Calculated properties

compound  case  functional  remark  result
the reaction Rh(MeCp)(chd)* → Rh(cyclo[CH2CHCHCHCHCH])(MeCp)* + H* on Rh(111) precovered with 7.6 O per nm²  1.57 nm² cell, chd: 1,3-cyclohexadiene  optB88-vdW//rev-vdW-DF2  the same calculation in rev-vdW-DF2 missed its lab check on clean surfaces' barriers; includes a transfer of charge that depends on the cell, and is probably overstated; the layer has a lower arrangement that the search missed; the layer rearranges into a higher form than its reference, and a lower one may exist; the search may have missed a lower arrangement of the layer  activation barrier from the adsorbed reactant 0.72 eV
bond-breaking step HCOOH* → COOH* + hydrogen adatom on molybdenum (110) with a preadsorbed CH2CHCHCH2 density of 1.8 nm⁻²  A = 1.12 nm²  r2SCAN+rVV10//rev-vdW-DF2  the same calculation in rev-vdW-DF2 missed its lab check on clean surfaces' barriers; the layer has a lower arrangement that the search missed; the barrier may be too high, as the path starts above the reactants' lowest state  activation barrier from the adsorbed reactant 0.30 eV; reverse activation barrier from the separately adsorbed products 1.10 eV; energy of the transition state less that on the clean surface, both relative to the gas -0.04 eV
reaction Ru(chd)(CO)3* → Ru(chd)(CO)2* + CO* on Ru(10-15) precovered with 5.9 NH per nm²  1.69 nm² cell, chd: 1,3-cyclohexadiene  optB88-vdW//rev-vdW-DF2  the same calculation in rev-vdW-DF2 missed its lab check on clean surfaces' barriers; the layer rearranges into a higher form than its reference, and a lower one may exist; an adsorbed state may be short-lived; the search may have missed a lower arrangement of the layer  activation barrier from the adsorbed reactant 0.22 eV
reaction Ir(C2H4)2(Cp)* → Ir(C2H4)(Cp)* + C2H4* on Ir(111) precovered with 5.0 O per nm²  A = 1.61 nm²  r2SCAN+rVV10//rev-vdW-DF2  the same calculation in rev-vdW-DF2 missed its lab check on clean surfaces' barriers  activation barrier from the adsorbed reactant 1.43 eV
reaction dmap* → CH3N(CH3)CH2C(CH3)O* + H* on Al/Ni-terminated NiAl(110) precovered with 6.4 O per nm²  0.94 nm² cell, dmap: 1-dimethylamino-2-propoxide  r2SCAN+rVV10//rev-vdW-DF2  the same calculation in rev-vdW-DF2 missed its lab check on clean surfaces' barriers; the barrier may be too high, as the path starts above the reactants' lowest state; the surface itself rearranges; the search may have missed a lower arrangement of the layer  activation barrier from the adsorbed reactant 1.60 eV; energy of the transition state less that on the clean surface, both relative to the gas -0.34 eV
CHCHC* + C2H2* formation from CHCHCHCHC* on the (210) plane of HfSi with a terminating Si layer (unit cell edges b < c < a)  -  rev-vdW-DF2  this method missed its lab check; a much lower path may exist  activation barrier from the adsorbed reactant 1.60 eV
reaction Al(N(CH3)2)2(Cp)* → Al(N(CH3)2)(Cp)* + N(CH3)2* on Al-terminated RuAl(100)  -  optB88-vdW//rev-vdW-DF2  the same calculation in rev-vdW-DF2 missed its lab check; an adsorbate's ring lies on the surface, and has nearly left its metal  activation barrier from the adsorbed reactant 0.81 eV
I elimination from adsorbed SiH2I2 to adsorbed SiH2I on Si-terminated IrSi(011) (lattice axes b < a < c) carrying 19.1 Ir/nm²  A = 1.57 nm²  rev-vdW-DF2  this method missed its lab check on clean surfaces' barriers; it may split as it lands; the surface itself rearranges; the saddle is mainly another motion than the bond's breaking  activation barrier from the adsorbed reactant 0.30 eV